DFT results

- MnAlF5 in Cmcm, Ge substituting for Al, 1 in 6: r2SCAN meta-GGA lattice constant a 3.630 Å, lattice constant b 9.919 Å, mean distance from the doped site to its 6 nearest neighbours 1.955 Å, change in volume per atom 2.356 %
- SnK₂SeTe in P2₁/m, Bi-for-Te substitution, 25% Bi: r2SCAN meta-GGA lattice constant a 9.236 Å, lattice constant b 4.410 Å, lattice constant c 9.891 Å, mean distance from the doped site to its 2 nearest neighbours 2.981 Å, change in volume per atom -0.300 %
- ordered Ga₁.₅Al₁.₅NP₂ in Pm, Pb-for-Ga substitution (next to 3 N), 1 in 6: r2SCAN meta-GGA lattice constant a 6.318 Å, lattice constant b 3.696 Å, lattice constant c 8.971 Å, mean distance from the doped site to its 3 nearest neighbours 2.402 Å, change in volume per atom 4.626 %
- D011 Al₃Ni, Pb-for-Al substitution (3-fold site), 1 in 24: r2SCAN meta-GGA lattice constant a 6.624 Å, lattice constant b 7.380 Å, lattice constant c 4.813 Å, mean distance from the doped site to its 3 nearest neighbours 2.573 Å, change in volume per atom 2.700 %
- Pb₅Ba₃ in Cmcm, As-for-Pb substitution (11-fold site), 1 in 20: r2SCAN meta-GGA lattice constant a 11.16 Å, lattice constant b 9.196 Å, lattice constant c 11.54 Å, mean distance from the doped site to its 11 nearest neighbours 3.543 Å, change in volume per atom -0.967 %
- rhombohedral Al₈Mn₅, Pd-for-Al substitution (next to 9 Al and 3 Mn), 1 in 16: r2SCAN meta-GGA lattice constant a 12.75 Å, lattice constant c 7.969 Å, mean distance from the doped site to its 12 nearest neighbours 2.658 Å, change in volume per atom 0.404 %
- La6Bi2AsTe3 in P-1, Pb substituting for Bi, 1 in 6: r2SCAN meta-GGA lattice constant a 4.589 Å, lattice constant b 9.232 Å, lattice constant c 10.29 Å, mean distance from the doped site to its 6 nearest neighbours 3.221 Å, change in volume per atom 0.097 %
- Au₂CaGe₂ in Fmmm: GGA-PBEsol lattice constant a 6.241 Å, lattice constant b 6.293 Å, lattice constant c 10.30 Å, density 9.511 g/cm³, mean distance to the nearest neighbour 2.684 Å, mean distance from Ge to its 5 nearest neighbours 2.566 Å [experiment: Au2CaGe2 (ThCr2Si2 type, I4/mmm): density 9.58 g/cm³ (X-ray density, X-ray diffraction)]
- HfVS2Se2, sheet: GGA-PBEsol lattice constant a 3.450 Å, lattice constant b 5.998 Å, height between the outermost atoms 3.091 Å
- ZrAg2Sn in Fm-3m: r2SCAN meta-GGA lattice constant a 6.808 Å, density 8.959 g/cm³, mean distance to the nearest neighbour 2.948 Å, mean distance from Ag to its 8 nearest neighbours 2.948 Å
- monoclinic Mo₂ZrO₈ in C2/c, Ta-for-Mo substitution, 1 in 8: r2SCAN meta-GGA lattice constant a 11.60 Å, lattice constant b 7.801 Å, lattice constant c 7.510 Å, mean distance from the doped site to its 5 nearest neighbours 1.954 Å, change in volume per atom -0.275 %
- SnGaNi in F4̄3m, In-for-Ga substitution, 1 in 8: r2SCAN meta-GGA lattice constant a 5.946 Å, mean distance from the doped site to its 4 nearest neighbours 2.629 Å, change in volume per atom 1.788 %